Simulation summary

low-density a-InGaZnO4 (ρ = 5.53 g/cm³), O atom (neighbours Ga at 1.84 Å (which has 3 O), Zn at 1.95 Å (4 O), In at 2.16 Å (6 O); 3.06 Å from the defect) at an O vacancy (charge 0; the missing O was bonded to 1 In, 2 Ga and 1 Zn; nearest metals Ga at 1.7 Å, Zn at 1.8 Å, In at 2.4 Å, Ga at 2.5 Å and Ga at 3.4 Å); LAK ΔSCF on r²SCAN geometries (remark: not checked against measurements; a learned potential made the glass); core-level O 1s binding-energy shift (relative to its element's mean in the defect-free film) -1.06 eV